| formula | space group | system | functional | result |
|---|---|---|---|---|
| GeSi5N8 | I-4 | +2.25% biaxial strain in the (100) plane | HSE06@PBE | computed band-gap energy 4.80 eV |
| In3GaTe4 | - | sheet | PBE | lattice parameter along the a axis 4.303 Å; lattice constant b 7.457 Å; average nearest-neighbour interatomic distance 2.759 Å; separation of the outermost nuclei along the surface normal 5.564 Å; minimum distance from In to its nearest neighbors 2.661 Å; maximum first-shell In–neighbour separation r$_{max}$ 2.894 Å |
| ordered PdSi$_{0.25}$Ge$_{0.75}$ | P2$_{1}$/m, monoclinic | at a pressure of 3 GPa | r2SCAN | lattice parameter along the a axis 5.706 Å; lattice constant b 3.489 Å; c-axis length 12.44 Å; crystal density 9.004 g cm⁻³; average nearest-neighbour interatomic distance 2.470 Å; minimum distance from Si to its nearest neighbors 2.418 Å |
| VAlO$_{3}$ | R32, rhombohedral | - | SCAN | magnetization M 0.40 Bohr magnetons per atom |